cubic Ga₂Pd in Fm3̄m by DFT (r2SCAN) → density 7.87 g/cm³, energy above competing phases 20 meV/atom, cohesive energy 3.70 eV/atom, states at Fermi level 0.35 per eV per atom
Zr3SnO8 in P2 by DFT (r2SCAN) → density 5.85 g/cm³, energy above competing phases 46 meV/atom, cohesive energy 6.82 eV/atom
hexagonal InAuDy in P6̄2m by DFT (PBEsol) → density 11.93 g/cm³, energy above competing phases -62 meV/atom, states at Fermi level 0.36 per eV per atom
CuCd2AlSe4 in I-4 by DFT (r2SCAN) → density 5.25 g/cm³, energy above competing phases 4 meV/atom, cohesive energy 3.22 eV/atom
tetragonal Ag₈Pd₄Sr in I4/mmm by DFT (r2SCAN) → density 9.59 g/cm³, energy above competing phases 19 meV/atom, cohesive energy 3.35 eV/atom, states at Fermi level 0.28 per eV per atom
trigonal SbTe₂ in P3̄m1 by r2SCAN+rVV10 → density 6.56 g/cm³, energy above competing phases 64 meV/atom, cohesive energy 2.64 eV/atom, states at Fermi level 0.68 per eV per atom
Ta4Mo in I4/m by DFT (r2SCAN) → density 15.53 g/cm³, energy above competing phases 0 meV/atom, cohesive energy 7.59 eV/atom, states at Fermi level 1.02 per eV per atom
orthorhombic gadolinium scandate by r2SCAN+rVV10 → density 6.70 g/cm³, energy above competing phases -20 meV/atom, cohesive energy 7.28 eV/atom; vs measured: density 6.638 g/cm³ (perovskite, from unit-cell volume)
tetragonal CuTi₂ in I4/mmm by DFT (r2SCAN) → density 5.80 g/cm³, cohesive energy 4.54 eV/atom, states at Fermi level 0.445 per eV per atom
tetragonal In₃ZnMg₄ in P4/mmm by r2SCAN+rVV10 → density 4.98 g/cm³, energy above competing phases 30 meV/atom, cohesive energy 2.22 eV/atom, states at Fermi level 0.34 per eV per atom
orthorhombic Ni₅GeO₁₀B₂ in Pnma by r2SCAN+U → density 5.46 g/cm³, energy above competing phases -25 meV/atom
cubic SnY₃ in Pm3̄m by DFT (PBEsol) → density 5.95 g/cm³, energy above competing phases 81 meV/atom, states at Fermi level 1.37 per eV per atom